Calculated properties

Compound  Space group  System  Theory  Remark  Result
SrN  C2/m  -  DFT-PBEsol  -  density of states within about 0.2 eV of the Fermi energy 0.521 states/eV per atom
ordered W0.25Mo0.75Se2  Imm2  neutral molybdenum self-interstitial, 24-atom supercell, referenced to the pure elements  r2SCAN+rVV10  doubtful: the cells may differ in a second way, such as a distortion that only some of them made, so their differences needn't come from the stated change  energy of formation 3.3 eV
Sc2Pd2Ge  C2/c  gold at the palladium position, on 1 of 12 sublattice sites  hybrid DFT (HSE06)  -  density of states within about 0.4 eV of the Fermi energy 0.360 states/eV per atom
Sr4ZnHg3O8  R-3m  -  DFT (LDA)  doubtful: it includes the strain energy of another functional's geometry  formation energy -2.0 eV per atom
Rh2Sn  Pnma  (001) surface plane, 4.0-Å-thick slab  hybrid DFT (HSE06)  doubtful: it includes the strain energy of another functional's geometry  surface energy γ 1.8 J m-2
MgAg2SiTe4  I-42m  (100) surface plane, 15.7-Å-thick slab  TASK  -  E_vac − E_CBM 4.7 eV
Sr2FeTaO6  -  film with its surfaces parallel to the (010) planes, ca. 11 Å thick, outermost oxygen exchanged for selenium  DFT (r2SCAN)  -  workfunction 6.1 eV
Mo2SSe2Te  C2/m  -  r2SCAN+D3(BJ)  -  volume per atom 21 Å³ per atom
GaB4P5  Imm2  silicon at the boron position (site 1 of 2), on 1 of 12 sublattice sites  DFT (LDA)  doubtful: it includes the strain energy of another functional's geometry  energy of substitution 1.4 eV
Mg5Ag6Pb  C2/m  -  PET-OMat-S (machine-learned potential)  -  volume per atom 19 Å³ per atom
Li2ZnSiS4  I-4  -  r2SCAN+D4  -  volume per atom 19 Å³ per atom
TaMo  C2/m  (100) surface plane, 4.0-Å-thick slab  hybrid DFT (HSE06)  -  density of states within about 0.2 eV of the Fermi energy 0.794 states/eV per atom
W2ReMoS6Se2  -  two-dimensional structure  r2SCAN+SOC  doubtful  workfunction 4.5 eV
Sc2CuSe4  I41/amd  chlorine at the selenium position, on 1 of 16 sublattice sites  DFT-PBEsol  -  energy of substitution -1.4 eV
Fr2GeP2  Ibam  neutral germanium-on-phosphorus antisite, 30-atom supercell, referenced to the pure elements  r2SCAN+D3(BJ)-ATM  -  energy of formation 1.3 eV
Nb2BAs  P63/mmc  tin at the arsenic position, on 1 of 8 sublattice sites  mBEEF  -  density of states within about 0.4 eV of the Fermi energy 0.310 states/eV per atom
Pb2ZrTiO6  Pmm2  -  DFT (r2SCAN)  -  a-axis lattice constant 4.031 Å; b-axis lattice constant 7.977 Å; unit cell dimension c 4.296 Å
GaPb7S4Te4  P1  middle dopant pair  GAM  doubtful: it includes the strain energy of another functional's geometry  E_int of the pair (< 0 for attraction) -0.590 eV
In5Ga3P6Sb2  Fmm2  magnesium at the indium position (next to 4 P), on 1 of 10 sublattice sites  SCAN+rVV10  doubtful: it includes the strain energy of another functional's geometry  energy of substitution -0.2 eV
CuPt-ordered InP0.5As0.5  -  (11-20) surface plane, 4.2-Å-thick slab  DFT-PBEsol  -  ionization energy 5.2 eV
Sc8C2TeSeS2  C2/m  -  MACE-MPA-0 (machine-learned potential)  -  volume per atom 21 Å³ per atom
TaNbMo2C2  P3m1  neutral vacant carbon site (next to 3 Mo and 3 Nb), 24-atom supercell, referenced to the pure elements  r2SCAN+SOC  -  energy of formation 2.5 eV
TiCrCo10  P1  -  DFT (r2SCAN)  doubtful  density of states within about 0.4 eV of the Fermi energy 1.027 states/eV per atom; spin polarization P close to the Fermi level -41.14 %; maximum spin magnetic moment on a single atom 1.683 μ_B
SrY2F8  P4/mmm  -  hybrid DFT (HSE06)  -  calculated widest gap in the density of states around EF 8.922 eV; calculated energy gap between occupied and unoccupied states 8.922 eV